When a defect pair of a Mg-for-Si substitution and a P-for-Si substitution in β-silicon nitride (space group P6_3/m, #176) (q = 0, point group C1) is calculated with RPBE at r²SCAN's lattice, the shortest P–N bond length at the defect is 1.573 Å.